According to WC, NaWOH3 (P-1, No. 2) has an enthalpy of formation of -0.53 eV per atom.
According to r2SCAN, Ru5Rh (P-6m2, No. 187) has an average DOS within approximately ±0.2 eV of the Fermi level of 0.851 states/eV per atom.
According to LDA, BiAlO3 (R3m) has an average volume per atom of 10.7 Å³ per atom.
According to PBEsol, Au4CuAgSn6 (P3m1, No. 156) (+1.5% uniaxial strain along [0001]) has an average volume per atom of 21.9 Å³ per atom.